Simulation summary

| Formula | Space group | Functional | Splitting of the top two valence bands [eV] |
|---|---|---|---|
| C₁₂H₁₉NO₄ | P2₁, no. 4 | r2SCAN+rVV10 | 0.00 |
| Na₆BrCl₅ | C2/m, no. 12 | DFT (r2SCAN) | 0.00 |
| Ba₂LaBiO₆ | I4/m, no. 87 | DFT (r2SCAN) | 0.07 |
| LuAc₂SbO₇ | Imma, no. 74 | DFT (r2SCAN) | 0.19 |
| SrPbCl₄ | I4₁/amd, no. 141 | r2SCAN+rVV10 | 0.00 |
| KNpF8 | P4/nmm | DFT (r2SCAN) | 0.00 |
| CuAlGeSe₄ | I4̄, no. 82 | DFT (r2SCAN) | 0.00 |
| Ca₁₁AlSb₉ | Iba2, no. 45 | r2SCAN+rVV10 | 0.00 |
| La2SnO5 | Pnma | DFT (r2SCAN) | 0.00 |
| K₂CO₃ | P2₁/c, no. 14 | DFT (r2SCAN) | 0.00 |
| RbMgP | P4/nmm | r2SCAN+rVV10 | 0.00 |
| Y₃Ag₄ScS₈ | R3̄m, no. 166 | r2SCAN+rVV10 | 0.00 |
| Bi₁₄MoO₂₄ | I4/m, no. 87 | DFT (r2SCAN) | 0.00 |
| Ba₂SrB₂S₆ | C2/m, no. 12 | r2SCAN+rVV10 | 0.01 |
| C₁₅H₁₈N₂O₂S | P1̄, no. 2 | r2SCAN+rVV10 | 0.05 |
| Ag₄BrClF₂ | Pmmn, no. 59 | DFT (r2SCAN) | 0.00 |